crystal	system	functional	remark	result
step in which adsorbed TiI4 and adsorbed AlH3 react to give adsorbed AlH3I and adsorbed TiI3 on Al-terminated Al3Ti(110)	-	harmonic transition-state theory on optB88-vdW//rev-vdW-DF2	the same calculation in rev-vdW-DF2 missed its lab check on barriers; no saddle was found on the path	log10 of the forward rate constant in s⁻¹ (200 °C, per site at unit coverages) 7.8; log10 of the forward rate constant in s⁻¹ (300 °C, per site at unit coverages) 8.9; log10 of the forward rate constant in s⁻¹ (400 °C, per site at unit coverages) 9.7; log10 of the backward rate constant in s⁻¹ (300 °C, per site at unit coverages) 7.9
dissociation of adsorbed Mo(cyclo[CCHCHCHCH]) into Mo* and cyclo[CCHCHCHCH]* on Mo(321)	-	harmonic transition-state theory on r2SCAN+rVV10//rev-vdW-DF2	the same calculation in rev-vdW-DF2 missed its lab check on barriers	log10 of the forward rate constant in s⁻¹ (200 °C) 6.3; log10 of the forward rate constant in s⁻¹ (300 °C) 7.5; log10 of the forward rate constant in s⁻¹ (400 °C) 8.3; log10 of the backward rate constant in s⁻¹ (300 °C, per site at unit coverages) 8.7
the reaction CH3CH(CH3)CH(CH3)CH3* → CH3CH(CH3)C(CH3)CH3* + H* on Ru(0001)	-	harmonic transition-state theory on optB88-vdW//rev-vdW-DF2	the same calculation in rev-vdW-DF2 missed its lab check on barriers	log10 of the forward rate constant in s⁻¹ (200 °C) 3.3; log10 of the forward rate constant in s⁻¹ (300 °C) 4.8; log10 of the forward rate constant in s⁻¹ (400 °C) 5.9; log10 of the backward rate constant in s⁻¹ (300 °C, per site at unit coverages) 7.3; log10 of the reaction probability per collision from the gas (300 °C) -4.0
the reaction Ir(EtCp)(chd)* + O* → Ir(EtCp)* + cyclo[CH(O)CHCH2CH2CHCH]* on Ir(111)	chd: 1,3-cyclohexadiene	harmonic transition-state theory on optB88-vdW//rev-vdW-DF2	the same calculation in rev-vdW-DF2 missed its lab check on barriers; the path may rise further; only an estimate, as no saddle converged	log10 of the forward rate constant in s⁻¹ (200 °C, per site at unit coverages) 1.3; log10 of the forward rate constant in s⁻¹ (300 °C, per site at unit coverages) 3.5; log10 of the forward rate constant in s⁻¹ (400 °C, per site at unit coverages) 5.0; log10 of the backward rate constant in s⁻¹ (300 °C, per site at unit coverages) -17.3
bond-breaking step RhCl(PF3)2* → Rh(PF3)2* + Cl* on hydrogen-precovered rhodium (111), 12.7 H nm⁻²	slab cell with a surface area of 1.57 nm²	harmonic transition-state theory on optB88-vdW//rev-vdW-DF2	the same calculation in rev-vdW-DF2 missed its lab check on clean surfaces' barriers; may be too fast, as any rise to the separated fragments isn't counted	log10 of the forward rate constant in s⁻¹ (200 °C) 9.4; log10 of the forward rate constant in s⁻¹ (300 °C) 10.0; log10 of the forward rate constant in s⁻¹ (400 °C) 10.4; log10 of the reaction probability per collision from the gas (300 °C, if the layer doesn't block it) 0.0
bond scission in Mo(NH)Cl4* to give MoCl4* and NH* on a β-Mo2N(001) slab terminated by Mo and N atoms	-	harmonic transition-state theory on optB88-vdW//rev-vdW-DF2	the same calculation in rev-vdW-DF2 missed its lab check on barriers	log10 of the forward rate constant in s⁻¹ (200 °C) 2.4; log10 of the forward rate constant in s⁻¹ (300 °C) 4.3; log10 of the forward rate constant in s⁻¹ (400 °C) 5.7; log10 of the backward rate constant in s⁻¹ (300 °C, per site at unit coverages) -2.0